DFT results

| crystal | symmetry | case | functional | remark | isotropic HFCC of ²⁹Si [MHz] | ²⁹Si anisotropic hyperfine parameter b (with A∥ = a + 2b) [MHz] |
|---|---|---|---|---|---|---|
| beta-silicon nitride | P6₃/m | C_N–V_N complex, charge +1, spin 1/2, on the N site with 3 Si at a mean 1.74 Å and the N site with 3 Si at a mean 1.74 Å, about C1 symmetry, nucleus: Si with 3 N at 1.73 to 1.75 Å and 1 C at 1.85 Å, 1.85 Å from the atom with the most spin | r²SCAN on HSE06 geometries | this charge is never the stable one; the isotropic part lacks core polarization | 35.9 | -0.98 |
| diamond cubic Si | Fd-3m | interstitial C next to interstitial F, charge 0, spin 1/2, about Cs symmetry, nucleus: Si with 4 Si at 2.30 to 2.37 Å, 3.4 Å from the atom with the most spin, mean of 2 alike | DD-PBE0 on HSE06 geometries | sensitive to the k-mesh; the isotropic part lacks core polarization | -38.3 | -6.15 |
| hafnon (hafnium orthosilicate) | - | V_O–Hᵢ complex, charge 0, spin 1/2, about Cs symmetry, nucleus: Si with 1 H at 1.47 Å and 3 O at 1.62 Å, 3.18 Å from the atom with the most spin | DD-PBE0 on HSE06 geometries | this charge is never the stable one; the isotropic part lacks core polarization | -330 | -10.2 |
| 4H-silicon carbide | - | Cl_C–V_Si complex, 4H polytype, charge 0, spin 1/2, on the hexagonal site of C and the quasi-cubic site of Si, about C1 symmetry, nucleus: Si with 4 C at 1.84 to 1.90 Å, 1.84 Å from the atom with the most spin, the lower in isotropic coupling's size of 2 such | r²SCAN on HSE06 geometries | the isotropic part lacks core polarization | 26.8 | -1.19 |
| alpha-quartz silicon dioxide | - | point defect Cu_Si, charge -2, spin 1/2, about C2 symmetry, nucleus: Si with 4 O at 1.56 to 1.65 Å, 3.12 Å from the atom with the most spin, mean of 2 alike | r²SCAN on HSE06 geometries | the isotropic part lacks core polarization | -4.28 | -0.84 |
| disilicon dinitride oxide | Cmc2₁ | point defect V_N, charge 0, spin 1/2, about C1 symmetry, nucleus: Si with 1 O at 1.65 Å and 2 N at 1.77 Å, 2.77 Å from the atom with the most spin | PBEsol on HSE06 geometries | a lower, rearranged state exists; the state is in doubt; the isotropic part lacks core polarization | 17.3 | -7.90 |
| zinc-blende SiGe | F4̄3m | point defect Cuᵢ, an ordered alloy, charge 0, spin 1/2, about Td symmetry, nucleus: Si with 4 Ge at 2.40 Å, 7.21 Å from the atom with the most spin, mean of 4 alike | PBEsol on HSE06 geometries | probably depends on the cell's size; rough, as it's sensitive to the k-mesh; the isotropic part lacks core polarization | -8.93 | -0.08 |